isolated slab with 6 metal-atom layers built from bulk antipolar Pbca ZrO2 in the (100) orientation, indices for (a, b, c) = (10.1, 5.3, 5.1) Å, 2 HF(ads) per 27 Å² on each side by HSE06 on r2SCAN+rVV10 geometries (remark: not checked against measurements) => surface energy σ (mean of both faces, relative to the crystal and free HF at 0 K) -0.8 J/m^2, energy measured from the monoclinic (P21/c) bulk and a reservoir of free HF at 0 K -172.1 meV per cation, parent-crystal ΔE vs. bulk monoclinic (P21/c) 55.1 meV per cation, ΔE_ads per HF vs. the bare slab (exothermic if negative) -2.145 eV
perovskite NdGaO3, stress-free, space group Pnma, pseudocubic axes a ≤ b ≤ c by r2SCAN+rVV10 (remark: this method missed its lab check) => frequency of the soft mode polarized along a 180 1/cm, polar soft-mode frequency ωSM along b 177 1/cm, frequency of the soft mode polarized along c 177 1/cm, ratio of the soft-mode dielectric strength to the ionic permittivity along a 0.28, soft-mode fraction of the ionic dielectric constant along b 0.12, c-axis soft-mode contribution normalized to the c-axis ionic dielectric constant 0.12